Relaxed structures from a DFT study of the reaction N-H* + ZrCl4 → N-ZrCl3* + HCl (first ligand exchange) on AlN(10-10), with one NH2 on each top Al and one H on each top N

They can include metastable forms, forms that only their symmetry keeps from distorting, and reference structures, such as a clean host or a free molecule. Many lattices were held, and may come from another functional. Learned potentials proposed many of the starting structures, and made any amorphous part.

A slab (48 Al, 4 Cl, 36 H, 60 N and 1 Zr atoms), relaxed in r2SCAN+rVV10 with the first 72 atoms held:
149
Lattice="10.556 0 0 -4.6852 8.7729 0 0 0 30" pbc="T T F"
H 1.182 0.505 6
H 3.92 1.971 6
H 6.657 3.428 6
H -1.161 4.895 6
H 1.577 6.352 6
H 4.315 7.818 6
H 2.739 0.37 6.476
H 5.476 1.83 6.475
H 8.215 3.294 6.476
H 0.396 4.754 6.476
H 3.135 6.218 6.476
H 5.872 7.679 6.476
N 1.778 0.233 6.77
N 4.515 1.695 6.77
N 7.253 3.156 6.77
N -0.566 4.62 6.77
N 2.173 6.081 6.771
N 4.91 7.544 6.77
H 8.093 1.277 7.665
H 0.274 2.738 7.665
H 3.012 4.201 7.665
H 5.75 5.662 7.665
H -2.068 7.125 7.665
H 0.67 8.586 7.665
Al 1.391 0.721 8.49
Al 4.128 2.183 8.49
Al 6.866 3.645 8.49
Al -0.952 5.107 8.49
Al 1.786 6.569 8.49
Al 4.524 8.031 8.49
N 8.298 0.921 8.608
N 0.48 2.384 8.607
N 3.218 3.846 8.607
N 5.956 5.308 8.607
N -1.863 6.77 8.607
N 0.875 8.232 8.607
N 3.023 0.95 9.423
N 5.761 2.412 9.423
N -2.057 3.875 9.423
N 0.681 5.337 9.423
N 3.418 6.799 9.423
N -4.4 8.261 9.423
Al 6.633 0.752 9.457
Al 9.371 2.214 9.457
Al 1.553 3.676 9.457
Al 4.29 5.138 9.457
Al 7.028 6.6 9.457
Al -0.79 8.062 9.457
Al 0.003 0.001 11.213
N 6.924 0.212 11.232
Al 2.741 1.463 11.213
N -0.894 1.674 11.232
Al 5.479 2.925 11.213
N 1.844 3.136 11.232
Al -2.339 4.387 11.213
N 4.581 4.598 11.232
Al 0.398 5.849 11.213
N -3.237 6.06 11.232
Al 3.136 7.311 11.213
N -0.499 7.522 11.232
Al 5.278 0.001 12.131
N 1.648 0.214 12.116
Al 8.016 1.463 12.131
N 4.386 1.676 12.116
Al 0.198 2.925 12.131
N 7.124 3.138 12.116
Al 2.936 4.387 12.131
N -0.694 4.6 12.116
Al 5.673 5.849 12.131
N 2.043 6.062 12.116
Al -2.145 7.311 12.131
N 4.781 7.524 12.116
Al 1.369 0.731 13.905
N 8.292 0.943 13.916
Al 4.11 2.195 13.904
N 0.473 2.404 13.916
Al 6.846 3.656 13.908
N 3.216 3.87 13.915
Al -0.975 5.119 13.903
N 5.952 5.33 13.918
Al 1.768 6.58 13.906
N -1.868 6.793 13.919
Al 4.502 8.043 13.904
N 0.873 8.253 13.922
Al 6.653 0.731 14.821
N 3.024 0.94 14.796
Al 9.38 2.195 14.819
N 5.754 2.402 14.808
Al 1.567 3.655 14.81
N -2.063 3.874 14.804
Al 4.308 5.117 14.821
N 0.672 5.331 14.797
Al -3.515 6.58 14.821
N 3.413 6.793 14.812
Al -0.774 8.039 14.815
N 6.145 8.252 14.799
Al -0.013 0.034 16.572
N 6.927 0.209 16.615
Al 2.723 1.488 16.566
N 9.64 1.672 16.599
Al 5.471 2.953 16.584
N 1.847 3.137 16.587
Al -2.352 4.409 16.586
N 4.589 4.603 16.604
Al 0.383 5.853 16.572
N -3.229 6.071 16.613
Al 3.128 7.331 16.589
N -0.496 7.514 16.617
N 1.658 0.203 17.393
N 4.394 1.653 17.432
N 7.133 3.128 17.419
N -0.681 4.571 17.424
N 2.05 6.034 17.412
N 4.796 7.511 17.439
Al 0.216 2.882 17.531
Al 2.951 4.356 17.528
Al -2.148 7.329 17.509
Al 0.6 8.754 17.508
Al 8.011 1.463 17.558
Al 5.695 5.82 17.559
H 1.429 0.653 18.31
H 6.912 3.531 18.349
H 4.205 1.903 18.409
H -0.74 4.83 18.417
H 1.851 6.211 18.4
H 4.673 7.814 18.409
N 0.494 2.194 19.174
N 8.074 1.152 19.343
N 3.177 4.082 19.292
N 5.966 5.219 19.251
N 0.831 8.369 19.332
N -2.041 7.037 19.362
H 1.601 7.716 19.474
H 5.107 4.803 19.621
H -2.169 6.057 19.615
H 5.932 0.456 19.712
H -0.297 1.826 19.689
H 1.139 2.626 19.823
H 3.441 3.227 19.765
H -2.866 7.498 19.754
H 8.26 0.32 19.885
H 8.063 1.929 19.994
H 2.619 4.609 19.954
H 6.409 5.71 20.015
Cl 0.384 5.441 20.469
Cl 3.234 1.12 20.803
Zr -0.535 7.663 21.082
Cl -2.25 6.836 22.526
Cl 1.289 8.195 22.516

A slab (48 Al, 4 Cl, 36 H, 60 N and 1 Zr atoms), relaxed in r2SCAN+rVV10 with the first 72 atoms held:
149
Lattice="10.556 0 0 -4.6852 8.7729 0 0 0 30" pbc="T T F"
H 1.182 0.505 6
H 3.92 1.971 6
H 6.657 3.428 6
H -1.161 4.895 6
H 1.577 6.352 6
H 4.315 7.818 6
H 2.739 0.37 6.476
H 5.476 1.83 6.475
H 8.215 3.294 6.476
H 0.396 4.754 6.476
H 3.135 6.218 6.476
H 5.872 7.679 6.476
N 1.778 0.233 6.77
N 4.515 1.695 6.77
N 7.253 3.156 6.77
N -0.566 4.62 6.77
N 2.173 6.081 6.771
N 4.91 7.544 6.77
H 8.093 1.277 7.665
H 0.274 2.738 7.665
H 3.012 4.201 7.665
H 5.75 5.662 7.665
H -2.068 7.125 7.665
H 0.67 8.586 7.665
Al 1.391 0.721 8.49
Al 4.128 2.183 8.49
Al 6.866 3.645 8.49
Al -0.952 5.107 8.49
Al 1.786 6.569 8.49
Al 4.524 8.031 8.49
N 8.298 0.921 8.608
N 0.48 2.384 8.607
N 3.218 3.846 8.607
N 5.956 5.308 8.607
N -1.863 6.77 8.607
N 0.875 8.232 8.607
N 3.023 0.95 9.423
N 5.761 2.412 9.423
N -2.057 3.875 9.423
N 0.681 5.337 9.423
N 3.418 6.799 9.423
N -4.4 8.261 9.423
Al 6.633 0.752 9.457
Al 9.371 2.214 9.457
Al 1.553 3.676 9.457
Al 4.29 5.138 9.457
Al 7.028 6.6 9.457
Al -0.79 8.062 9.457
Al 0.003 0.001 11.213
N 6.924 0.212 11.232
Al 2.741 1.463 11.213
N -0.894 1.674 11.232
Al 5.479 2.925 11.213
N 1.844 3.136 11.232
Al -2.339 4.387 11.213
N 4.581 4.598 11.232
Al 0.398 5.849 11.213
N -3.237 6.06 11.232
Al 3.136 7.311 11.213
N -0.499 7.522 11.232
Al 5.278 0.001 12.131
N 1.648 0.214 12.116
Al 8.016 1.463 12.131
N 4.386 1.676 12.116
Al 0.198 2.925 12.131
N 7.124 3.138 12.116
Al 2.936 4.387 12.131
N -0.694 4.6 12.116
Al 5.673 5.849 12.131
N 2.043 6.062 12.116
Al -2.145 7.311 12.131
N 4.781 7.524 12.116
Al 1.369 0.733 13.905
N 8.294 0.944 13.919
Al 4.111 2.197 13.904
N 0.473 2.404 13.92
Al 6.846 3.655 13.909
N 3.216 3.869 13.917
Al -0.974 5.118 13.903
N 5.95 5.328 13.917
Al 1.77 6.581 13.905
N -1.871 6.79 13.913
Al 4.502 8.043 13.906
N 0.874 8.254 13.917
Al 6.648 0.734 14.823
N 3.017 0.945 14.796
Al 9.382 2.19 14.822
N 5.753 2.406 14.808
Al 1.572 3.655 14.81
N -2.059 3.868 14.812
Al 4.307 5.116 14.826
N 0.674 5.325 14.794
Al 7.038 6.577 14.814
N 3.417 6.794 14.806
Al -0.776 8.043 14.802
N -4.408 8.257 14.814
Al 10.541 0.023 16.59
N 6.931 0.217 16.606
Al 2.744 1.487 16.572
N 9.658 1.677 16.624
Al 5.466 2.947 16.593
N 1.85 3.133 16.6
Al 8.195 4.405 16.589
N 4.578 4.598 16.609
Al 0.392 5.88 16.563
N 7.314 6.059 16.597
Al 3.119 7.333 16.583
N -0.509 7.518 16.578
N 1.659 0.203 17.418
N 4.4 1.65 17.421
N 7.135 3.118 17.434
N -0.677 4.586 17.433
N 2.044 6.051 17.403
N 4.793 7.504 17.44
Al 0.219 2.921 17.479
Al -2.134 7.296 17.481
Al 0.6 8.73 17.537
Al 8.002 1.449 17.56
Al 2.939 4.389 17.553
Al 5.691 5.809 17.56
H 1.808 6.411 18.345
H 1.625 0.464 18.409
H 4.22 1.856 18.413
H 6.897 3.544 18.354
H -0.741 4.888 18.412
H 4.641 7.753 18.42
N 5.95 5.187 19.241
N 0.783 8.159 19.231
N 0.282 2.498 19.35
N 3.075 4.111 19.314
N -1.986 6.938 19.288
N 8.288 1.158 19.351
H -0.593 1.961 19.575
H 5.092 4.798 19.635
H -2.027 5.961 19.571
H 1.098 1.991 19.717
H 1.615 8.555 19.676
H 8.429 0.266 19.812
H 3.331 3.274 19.82
H -2.759 7.353 19.811
H 0.264 3.364 19.911
H 7.721 1.697 20
H 2.566 4.71 19.956
H 6.457 5.633 19.994
Cl 2.981 1.088 20.464
Cl 0.294 5.297 20.859
Zr -0.366 7.714 20.9
Cl -2.288 7.095 22.33
Cl 1.268 8.568 22.412

A slab (48 Al, 4 Cl, 36 H, 60 N and 1 Zr atoms), relaxed in r2SCAN+rVV10 with the first 72 atoms held:
149
Lattice="10.556 0 0 -4.6852 8.7729 0 0 0 30" pbc="T T F"
H 1.182 0.505 6
H 3.92 1.971 6
H 6.657 3.428 6
H -1.161 4.895 6
H 1.577 6.352 6
H 4.315 7.818 6
H 2.739 0.37 6.476
H 5.476 1.83 6.475
H 8.215 3.294 6.476
H 0.396 4.754 6.476
H 3.135 6.218 6.476
H 5.872 7.679 6.476
N 1.778 0.233 6.77
N 4.515 1.695 6.77
N 7.253 3.156 6.77
N -0.566 4.62 6.77
N 2.173 6.081 6.771
N 4.91 7.544 6.77
H 8.093 1.277 7.665
H 0.274 2.738 7.665
H 3.012 4.201 7.665
H 5.75 5.662 7.665
H -2.068 7.125 7.665
H 0.67 8.586 7.665
Al 1.391 0.721 8.49
Al 4.128 2.183 8.49
Al 6.866 3.645 8.49
Al -0.952 5.107 8.49
Al 1.786 6.569 8.49
Al 4.524 8.031 8.49
N 8.298 0.921 8.608
N 0.48 2.384 8.607
N 3.218 3.846 8.607
N 5.956 5.308 8.607
N -1.863 6.77 8.607
N 0.875 8.232 8.607
N 3.023 0.95 9.423
N 5.761 2.412 9.423
N -2.057 3.875 9.423
N 0.681 5.337 9.423
N 3.418 6.799 9.423
N -4.4 8.261 9.423
Al 6.633 0.752 9.457
Al 9.371 2.214 9.457
Al 1.553 3.676 9.457
Al 4.29 5.138 9.457
Al 7.028 6.6 9.457
Al -0.79 8.062 9.457
Al 0.003 0.001 11.213
N 6.924 0.212 11.232
Al 2.741 1.463 11.213
N -0.894 1.674 11.232
Al 5.479 2.925 11.213
N 1.844 3.136 11.232
Al -2.339 4.387 11.213
N 4.581 4.598 11.232
Al 0.398 5.849 11.213
N -3.237 6.06 11.232
Al 3.136 7.311 11.213
N -0.499 7.522 11.232
Al 5.278 0.001 12.131
N 1.648 0.214 12.116
Al 8.016 1.463 12.131
N 4.386 1.676 12.116
Al 0.198 2.925 12.131
N 7.124 3.138 12.116
Al 2.936 4.387 12.131
N -0.694 4.6 12.116
Al 5.673 5.849 12.131
N 2.043 6.062 12.116
Al -2.145 7.311 12.131
N 4.781 7.524 12.116
Al 1.367 0.732 13.905
N 8.298 0.945 13.917
Al 4.111 2.197 13.903
N 0.472 2.404 13.919
Al 6.848 3.658 13.908
N 3.214 3.868 13.917
Al -0.972 5.118 13.906
N 5.951 5.33 13.919
Al 1.769 6.58 13.907
N -1.872 6.788 13.914
Al 4.504 8.043 13.908
N 0.874 8.254 13.915
Al 6.652 0.735 14.814
N 3.017 0.942 14.791
Al 9.384 2.19 14.824
N 5.755 2.407 14.802
Al 1.569 3.656 14.81
N -2.059 3.868 14.814
Al 4.304 5.117 14.825
N 0.675 5.327 14.805
Al 7.04 6.577 14.82
N 3.416 6.794 14.806
Al -0.777 8.04 14.798
N -4.408 8.256 14.818
Al -0.012 0.024 16.597
N 6.934 0.216 16.593
Al 2.733 1.486 16.562
N -0.896 1.678 16.624
Al 5.468 2.955 16.582
N 1.842 3.129 16.594
Al 8.2 4.402 16.592
N 4.576 4.6 16.606
Al 0.401 5.876 16.583
N -3.237 6.058 16.61
Al 3.122 7.33 16.586
N -0.506 7.515 16.576
N 1.665 0.198 17.419
N 4.388 1.667 17.396
N 7.136 3.113 17.432
N -0.676 4.584 17.449
N 2.062 6.04 17.421
N 4.793 7.506 17.445
Al 0.222 2.917 17.491
Al -2.126 7.297 17.492
Al 0.59 8.761 17.487
Al 8.006 1.443 17.559
Al 2.94 4.362 17.562
Al 5.683 5.811 17.553
H 1.65 0.462 18.415
H 4.24 1.868 18.393
H 6.903 3.532 18.355
H -0.783 4.857 18.434
H 1.882 6.378 18.381
H 4.634 7.749 18.426
N 5.921 5.17 19.232
N 0.799 8.282 19.193
N 8.289 1.129 19.344
N 3.009 3.97 19.304
N -1.951 6.898 19.311
N 0.291 2.468 19.353
H -2.169 5.932 19.547
H 1.725 8.55 19.527
H -0.575 1.916 19.569
H 5.084 4.708 19.593
H 1.107 1.953 19.711
H 8.369 0.236 19.821
H 3.148 3.09 19.787
H -2.64 7.462 19.812
H 0.253 3.315 19.94
H 7.769 1.72 19.988
H 2.795 4.683 19.999
H 6.339 5.664 20.009
Cl 2.817 0.801 20.52
Zr -0.122 7.45 20.778
Cl -0.586 4.992 21.097
Cl 2.302 6.723 21.155
Cl -0.057 8.322 22.979

A slab (48 Al, 4 Cl, 36 H, 60 N and 1 Zr atoms), relaxed in r2SCAN+rVV10 with the first 72 atoms held:
149
Lattice="10.556 0 0 -4.6852 8.7729 0 0 0 30" pbc="T T F"
H 1.182 0.505 6
H 3.92 1.971 6
H 6.657 3.428 6
H -1.161 4.895 6
H 1.577 6.352 6
H 4.315 7.818 6
H 2.739 0.37 6.476
H 5.476 1.83 6.475
H 8.215 3.294 6.476
H 0.396 4.754 6.476
H 3.135 6.218 6.476
H 5.872 7.679 6.476
N 1.778 0.233 6.77
N 4.515 1.695 6.77
N 7.253 3.156 6.77
N -0.566 4.62 6.77
N 2.173 6.081 6.771
N 4.91 7.544 6.77
H 8.093 1.277 7.665
H 0.274 2.738 7.665
H 3.012 4.201 7.665
H 5.75 5.662 7.665
H -2.068 7.125 7.665
H 0.67 8.586 7.665
Al 1.391 0.721 8.49
Al 4.128 2.183 8.49
Al 6.866 3.645 8.49
Al -0.952 5.107 8.49
Al 1.786 6.569 8.49
Al 4.524 8.031 8.49
N 8.298 0.921 8.608
N 0.48 2.384 8.607
N 3.218 3.846 8.607
N 5.956 5.308 8.607
N -1.863 6.77 8.607
N 0.875 8.232 8.607
N 3.023 0.95 9.423
N 5.761 2.412 9.423
N -2.057 3.875 9.423
N 0.681 5.337 9.423
N 3.418 6.799 9.423
N -4.4 8.261 9.423
Al 6.633 0.752 9.457
Al 9.371 2.214 9.457
Al 1.553 3.676 9.457
Al 4.29 5.138 9.457
Al 7.028 6.6 9.457
Al -0.79 8.062 9.457
Al 0.003 0.001 11.213
N 6.924 0.212 11.232
Al 2.741 1.463 11.213
N -0.894 1.674 11.232
Al 5.479 2.925 11.213
N 1.844 3.136 11.232
Al -2.339 4.387 11.213
N 4.581 4.598 11.232
Al 0.398 5.849 11.213
N -3.237 6.06 11.232
Al 3.136 7.311 11.213
N -0.499 7.522 11.232
Al 5.278 0.001 12.131
N 1.648 0.214 12.116
Al 8.016 1.463 12.131
N 4.386 1.676 12.116
Al 0.198 2.925 12.131
N 7.124 3.138 12.116
Al 2.936 4.387 12.131
N -0.694 4.6 12.116
Al 5.673 5.849 12.131
N 2.043 6.062 12.116
Al -2.145 7.311 12.131
N 4.781 7.524 12.116
Al 1.37 0.732 13.908
N 8.298 0.945 13.913
Al 4.106 2.195 13.903
N 0.475 2.405 13.921
Al 6.846 3.657 13.907
N 3.211 3.867 13.918
Al -0.972 5.119 13.903
N 5.951 5.33 13.92
Al 1.77 6.58 13.908
N -1.868 6.793 13.918
Al 4.503 8.042 13.905
N 0.871 8.252 13.918
Al 6.652 0.735 14.809
N 3.017 0.944 14.81
Al 9.384 2.189 14.819
N 5.749 2.403 14.795
Al 1.57 3.653 14.818
N -2.057 3.869 14.803
Al 4.302 5.118 14.822
N 0.673 5.325 14.803
Al -3.516 6.583 14.817
N 3.415 6.794 14.804
Al -0.775 8.041 14.814
N -4.408 8.257 14.806
Al 10.538 0.006 16.589
N 6.944 0.225 16.584
Al 2.735 1.485 16.588
N 9.657 1.666 16.615
Al 5.459 2.947 16.572
N 1.841 3.132 16.615
Al 8.195 4.416 16.575
N 4.566 4.59 16.603
Al 0.393 5.867 16.576
N -3.231 6.072 16.605
Al 3.133 7.338 16.589
N -0.499 7.517 16.607
N 1.657 0.205 17.42
N 4.405 1.643 17.43
N 7.118 3.139 17.384
N -0.685 4.578 17.439
N 2.051 6.045 17.409
N 4.793 7.49 17.432
Al 0.194 2.901 17.488
Al 5.684 5.807 17.548
Al -2.14 7.308 17.507
Al 0.634 8.742 17.501
Al 8.002 1.482 17.55
Al 2.939 4.383 17.552
H 6.937 3.547 18.321
H 1.49 0.408 18.414
H 4.251 1.865 18.421
H -0.774 4.864 18.422
H 1.85 6.41 18.353
H 4.748 7.767 18.431
N 6.011 5.148 19.217
N 1.011 8.211 19.211
N 8.072 1.249 19.333
N 2.975 4.02 19.324
N 0.417 2.528 19.355
N -1.984 7.01 19.357
H 1.89 8.703 19.484
H 1.329 2.95 19.629
H 5.221 4.613 19.573
H -2.133 6.031 19.604
H 0.374 1.543 19.691
H 3.44 3.278 19.832
H -2.817 7.488 19.76
H 8.72 0.681 19.875
H -0.287 3.013 19.911
H 6.196 5.838 19.941
H 7.608 1.897 19.958
H 2.779 4.763 19.988
Cl 5.886 8.32 20.358
Cl 3.178 1.056 20.675
Zr -0.214 7.744 20.664
Cl 0.034 5.278 20.85
Cl 0.946 8.17 22.685

A slab (48 Al, 4 Cl, 36 H, 60 N and 1 Zr atoms), relaxed in r2SCAN+rVV10 with the first 72 atoms held:
149
Lattice="10.556 0 0 -4.6852 8.7729 0 0 0 30" pbc="T T F"
H 1.182 0.505 6
H 3.919 1.971 6
H 6.657 3.428 6
H -1.161 4.895 6
H 1.577 6.352 6
H 4.315 7.818 6
H 2.739 0.37 6.476
H 5.476 1.83 6.475
H 8.215 3.294 6.476
H 0.396 4.754 6.476
H 3.135 6.218 6.476
H 5.872 7.679 6.476
N 1.778 0.233 6.77
N 4.515 1.695 6.77
N 7.253 3.156 6.771
N -0.566 4.62 6.77
N 2.173 6.081 6.771
N 4.91 7.544 6.77
H 8.093 1.277 7.665
H 0.274 2.738 7.665
H 3.012 4.201 7.665
H 5.75 5.662 7.665
H -2.068 7.125 7.665
H 0.67 8.586 7.665
Al 1.391 0.721 8.49
Al 4.128 2.183 8.49
Al 6.866 3.645 8.49
Al -0.952 5.107 8.49
Al 1.786 6.569 8.49
Al 4.524 8.031 8.49
N 8.298 0.921 8.607
N 0.48 2.384 8.607
N 3.218 3.846 8.607
N 5.956 5.308 8.607
N -1.863 6.77 8.607
N 0.875 8.232 8.607
N 3.023 0.95 9.423
N 5.761 2.412 9.423
N -2.057 3.875 9.423
N 0.681 5.337 9.423
N 3.418 6.799 9.423
N -4.4 8.261 9.423
Al 6.633 0.752 9.457
Al 9.371 2.214 9.457
Al 1.553 3.676 9.457
Al 4.29 5.138 9.457
Al 7.028 6.6 9.457
Al -0.79 8.062 9.457
Al 0.003 0.001 11.213
N 6.924 0.212 11.232
Al 2.741 1.463 11.213
N -0.894 1.674 11.232
Al 5.479 2.925 11.213
N 1.843 3.136 11.232
Al -2.339 4.387 11.213
N 4.581 4.598 11.232
Al 0.398 5.849 11.213
N -3.237 6.06 11.232
Al 3.136 7.311 11.213
N -0.499 7.522 11.232
Al 5.278 0.001 12.131
N 1.648 0.213 12.116
Al 8.016 1.463 12.131
N 4.386 1.676 12.116
Al 0.198 2.925 12.131
N 7.124 3.138 12.116
Al 2.936 4.387 12.131
N -0.694 4.6 12.116
Al 5.673 5.849 12.131
N 2.043 6.062 12.116
Al -2.145 7.311 12.131
N 4.781 7.524 12.116
Al 1.37 0.73 13.905
N 8.294 0.943 13.92
Al 4.106 2.193 13.903
N 0.476 2.405 13.914
Al 6.847 3.658 13.903
N 3.213 3.869 13.917
Al -0.973 5.119 13.907
N 5.953 5.331 13.916
Al 1.762 6.579 13.905
N -1.865 6.792 13.918
Al 4.505 8.043 13.905
N 0.871 8.254 13.92
Al 6.649 0.728 14.814
N 3.017 0.94 14.798
Al -1.166 2.195 14.814
N 5.758 2.401 14.797
Al 1.564 3.656 14.817
N -2.065 3.866 14.805
Al 4.306 5.121 14.812
N 0.672 5.333 14.808
Al -3.509 6.579 14.822
N 3.409 6.795 14.802
Al -0.775 8.04 14.822
N 6.147 8.252 14.805
Al -0.001 0.021 16.584
N 6.928 0.207 16.62
Al 2.721 1.485 16.572
N -0.893 1.675 16.601
Al 5.456 2.956 16.561
N 1.836 3.136 16.596
Al -2.346 4.414 16.583
N 4.587 4.607 16.594
Al 0.377 5.86 16.592
N -3.224 6.063 16.605
Al 3.124 7.319 16.579
N -0.487 7.53 16.615
N 1.668 0.185 17.418
N 4.393 1.671 17.407
N 7.123 3.118 17.418
N -0.686 4.563 17.435
N 2.048 6.038 17.424
N 4.787 7.507 17.425
Al 5.279 0.014 17.509
Al 8.028 1.454 17.492
Al 2.951 4.356 17.524
Al 5.698 5.831 17.536
Al 0.216 2.902 17.556
Al -2.124 7.291 17.565
H 4.171 2.058 18.342
H 1.436 0.546 18.358
H 6.913 3.369 18.389
H -0.892 4.982 18.362
H 1.996 6.296 18.417
H 4.608 7.718 18.412
N 0.584 2.301 19.236
N 3.246 3.781 19.221
N -1.806 6.676 19.248
N 8.299 1.172 19.33
N 5.97 5.545 19.293
N 0.733 8.503 19.365
H 9.218 0.767 19.517
H 1.545 2.426 19.544
H 4.146 4.06 19.602
H -2.674 6.311 19.644
H 0.614 7.52 19.611
H 8.385 2.105 19.739
H 4.596 0.182 19.773
H 6.408 4.765 19.763
H 2.573 4.005 19.945
H 5.367 5.99 19.975
H -1.35 7.188 19.991
H 0.003 2.419 20.057
Cl 3.211 6.943 20.454
Cl 5.952 2.563 20.784
Zr 6.942 0.349 21.075
Cl 8.742 0.994 22.493
Cl 0.604 8.273 22.563

A slab (48 Al, 4 Cl, 36 H, 60 N and 1 Zr atoms), relaxed in r2SCAN+rVV10 with the first 72 atoms held:
149
Lattice="10.556 0 0 -4.6852 8.7729 0 0 0 30" pbc="T T F"
H 1.182 0.505 6
H 3.919 1.971 6
H 6.657 3.428 6
H -1.161 4.895 6
H 1.577 6.352 6
H 4.315 7.818 6
H 2.739 0.37 6.476
H 5.476 1.83 6.475
H 8.215 3.294 6.476
H 0.396 4.754 6.476
H 3.135 6.218 6.476
H 5.872 7.679 6.476
N 1.778 0.233 6.77
N 4.515 1.695 6.77
N 7.253 3.156 6.771
N -0.566 4.62 6.77
N 2.173 6.081 6.771
N 4.91 7.544 6.77
H 8.093 1.277 7.665
H 0.274 2.738 7.665
H 3.012 4.201 7.665
H 5.75 5.662 7.665
H -2.068 7.125 7.665
H 0.67 8.586 7.665
Al 1.391 0.721 8.49
Al 4.128 2.183 8.49
Al 6.866 3.645 8.49
Al -0.952 5.107 8.49
Al 1.786 6.569 8.49
Al 4.524 8.031 8.49
N 8.298 0.921 8.607
N 0.48 2.384 8.607
N 3.218 3.846 8.607
N 5.956 5.308 8.607
N -1.863 6.77 8.607
N 0.875 8.232 8.607
N 3.023 0.95 9.423
N 5.761 2.412 9.423
N -2.057 3.875 9.423
N 0.681 5.337 9.423
N 3.418 6.799 9.423
N -4.4 8.261 9.423
Al 6.633 0.752 9.457
Al 9.371 2.214 9.457
Al 1.553 3.676 9.457
Al 4.29 5.138 9.457
Al 7.028 6.6 9.457
Al -0.79 8.062 9.457
Al 0.003 0.001 11.213
N 6.924 0.212 11.232
Al 2.741 1.463 11.213
N -0.894 1.674 11.232
Al 5.479 2.925 11.213
N 1.843 3.136 11.232
Al -2.339 4.387 11.213
N 4.581 4.598 11.232
Al 0.398 5.849 11.213
N -3.237 6.06 11.232
Al 3.136 7.311 11.213
N -0.499 7.522 11.232
Al 5.278 0.001 12.131
N 1.648 0.213 12.116
Al 8.016 1.463 12.131
N 4.386 1.676 12.116
Al 0.198 2.925 12.131
N 7.124 3.138 12.116
Al 2.936 4.387 12.131
N -0.694 4.6 12.116
Al 5.673 5.849 12.131
N 2.043 6.062 12.116
Al -2.145 7.311 12.131
N 4.781 7.524 12.116
Al 1.37 0.731 13.906
N 8.293 0.943 13.92
Al 4.107 2.192 13.904
N 0.475 2.405 13.916
Al 6.847 3.656 13.905
N 3.212 3.867 13.916
Al -0.972 5.121 13.905
N 5.954 5.331 13.916
Al 1.763 6.579 13.906
N -1.864 6.794 13.917
Al 4.503 8.044 13.903
N 0.872 8.252 13.922
Al 6.65 0.728 14.817
N 3.018 0.94 14.802
Al -1.169 2.195 14.818
N 5.755 2.399 14.797
Al 1.565 3.655 14.816
N -2.06 3.869 14.801
Al 4.307 5.119 14.811
N 0.672 5.332 14.814
Al -3.51 6.585 14.818
N 3.409 6.794 14.8
Al -0.775 8.038 14.823
N 6.144 8.256 14.803
Al -0.013 0.022 16.582
N 6.931 0.207 16.62
Al 2.719 1.485 16.576
N 9.655 1.677 16.608
Al 5.466 2.951 16.567
N 1.836 3.138 16.595
Al 8.194 4.415 16.575
N 4.589 4.6 16.587
Al 0.385 5.863 16.594
N -3.219 6.077 16.599
Al 3.129 7.321 16.577
N -0.488 7.522 16.619
N 1.651 0.196 17.414
N 4.393 1.66 17.42
N 7.126 3.119 17.406
N -0.696 4.576 17.441
N 2.058 6.028 17.426
N 4.789 7.502 17.419
Al 5.288 0.002 17.515
Al 8.014 1.469 17.512
Al 0.215 2.894 17.549
Al 2.965 4.35 17.521
Al 5.7 5.823 17.529
Al -2.132 7.314 17.554
H 1.438 0.587 18.348
H 6.879 3.535 18.329
H 4.197 1.986 18.376
H -0.881 4.856 18.408
H 2.047 6.297 18.415
H 4.61 7.69 18.413
N 0.592 2.347 19.238
N 3.22 3.837 19.237
N 6.129 5.264 19.188
N -1.894 7.037 19.331
N 0.808 8.424 19.347
N 8.256 1.207 19.355
H 0.874 7.421 19.513
H 9.165 0.799 19.575
H 1.529 2.603 19.552
H 4.148 3.667 19.607
H 6.986 5.647 19.576
H 8.311 2.144 19.759
H -0.11 8.634 19.752
H 5.456 5.186 19.937
H -1.202 6.517 19.85
H -0.011 2.353 20.05
H 2.709 4.29 19.986
H -2.519 7.452 20.012
Cl 3.384 6.989 20.411
Cl 5.739 2.41 20.899
Zr 6.917 0.308 21.09
Cl 8.682 1.069 22.508
Cl 0.701 7.954 22.529
